DFT results

- LiTaTe$_2$ (P6$_3$/mmc, hexagonal): WC (remark: without LO-TO splitting) highest zone-center phonon 360 cm-1
- In7GaSb8 (P-4m2): PET-MAD-S 1.6+D3(BJ) (machine-learned potential) formation energy -0.20 eV/atom
- Al$_5$GeMn$_6$ (Cmmm, orthorhombic): SOGGA (remark: doubtful: it includes the strain energy of another functional's geometry) formation energy -0.21 eV/atom
- CrFeO$_6$Sr$_4$ (C2/m, monoclinic), -1.6% axial strain in the [001] direction: vdW-DF2 (remark: doubtful) energy relative to the unstrained cell 4.415 meV/atom, uniaxial stress, positive in tension -3.653 GPa